Calculated properties

DFT-r2SCAN gives CaLa2Zn in P4/mmm a density of states within about 0.4 eV of the Fermi energy of 1.149 states/eV per atom.
HSE06+D3(BJ) gives TiZrSe4 in P-3m1 (remark: doubtful: the gap is so narrow that the bands may be crossed or inverted) a calculated min. direct gap of 0.544 eV.